DFT results

Task: estimate the r2SCAN result for AlAs (space group F-43m) doped with Sn to 1.4×10²¹ cm⁻³ (6.25% substitution of Al) (neutral dopants in a periodic supercell, lattice constants fixed at the undoped r2SCAN values, -43m site symmetry) (remark: not checked against measurements).
Answer: average Sn nearest-neighbor distance 2.636 Å, displacement of the Sn atom from its ideal lattice site 0.00 Å and average first-nearest-neighbor (1NN) distance at the host site prior to substitution 2.459 Å